First-principles data

[HSE06//r2SCAN+rVV10] HBr-covered rutile TiO2(110) (7.8 HBr/nm², initially bare), 1.15 nm^2 surface supercell (remark: a rebuilt layer, which a real surface needn't reach; sensitive to the slab's thickness): shift of the vacuum level from the unmodified surface (against the potential deep in the slab) = 1.52 eV